First-principles data

Within ωB97M-V//ωB97X-D3(BJ), the gas-phase dissociation MoOClBr⁺ → MoClBr + O⁺ (remark: not checked against measurements) is found to have a dissociation energy at 0 K of 11.06 eV.

the gas-phase dissociation Mo(NtBu)2Me⁻ → Mo(NtBu)2⁻ + CH3 was studied in ωB97M-V//ωB97X-D3(BJ) (remark: not checked against measurements; a ground state's spin is unsure), where its dissociation energy at 0 K equals 2.82 eV.

the NO⁺ + H dissociation pathway of isolated HNO⁺ was studied in ωB97M-V//ωB97X-D3(BJ) (remark: not checked against measurements), where its dissociation energy at 0 K equals 1.22 eV.

Within ωB97M-V//ωB97X-D3(BJ), the BBr2⁺ + F dissociation pathway of isolated BFBr2⁺ (remark: not checked against measurements) is found to have a dissociation energy at 0 K of 3.42 eV.

Within ωB97M-V//ωB97X-D3(BJ), the gas-phase dissociation SiHMe2Cl⁺ → SiHMeCl + CH3⁺ (remark: not checked against measurements) is found to have a dissociation energy at 0 K of 3.65 eV.

the gas-phase dissociation SnH2(NCMe)⁺ → SnH(NCMe) + H⁺ (NCMe: acetonitrile) was studied in ωB97M-V//ωB97X-D3(BJ) (remark: not checked against measurements), where its dissociation energy at 0 K equals 9.16 eV.

Within ωB97M-V//ωB97X-D3(BJ), the gas-phase reaction AsClBr2⁻ → AsBr2⁻ + Cl (remark: not checked against measurements; a ground state's spin is unsure) is found to have a dissociation energy at 0 K of 3.16 eV.

the gas-phase dissociation W(O)Me⁻ → WMe⁻ + O was studied in ωB97M-V//ωB97X-D3(BJ) (remark: not checked against measurements), where its dissociation energy at 0 K equals 7.75 eV.